First-principles data

[LDA] Ni2IrRu7 [No. 156]: N(E) within ~0.2 eV of E_F = 0.965 states/eV per atom
[EAM (force field)] FeCoNi3 [Imm2]: K_0 = 165 GPa
[AM05] CaO2 [No. 139], 8 GPa: cell volume per atom = 11 Å³/atom
[PBEsol] MnCeOTe2 [No. 12]: cell volume per atom = 21 Å³/atom
[PBEsol] SnPbMgSe3 [No. 156] (remark: without LO-TO splitting): highest-frequency Γ mode without LO–TO splitting = 226 cm⁻¹
[r2SCAN] AgSeO2F [No. 11]: m_e* = 0.81 mₑ
[HSE06] chalcopyrite AlCuS2 [No. 122]: calculated energy gap = 3.2 eV [observed: band gap 3.5 eV (chalcopyrite)]
[TPSS] Al3GaP3Sb [No. 160]: E_f = -0.4 eV atom⁻¹
[BEEF-vdW] CuRbGeF6 [No. 149]: E_f = -2.3 eV atom⁻¹
[HSE06] ULi4K2O6 [No. 164]: calculated energy gap = 4.1 eV
[r2SCAN] SbSO [No. 139]: ρ = 5.415 g/cm³, avg. NN distance r_NN = 2.196 Å, lattice parameter a = 3.817 Å, unit cell dimension c = 14.30 Å, mean distance between the antimony site and the 4 closest atoms = 2.271 Å
[LDA] Hf2Mn2CSi2 [No. 139], non-spin-polarized: N(E) within ~0.4 eV of E_F = 0.869 states/eV per atom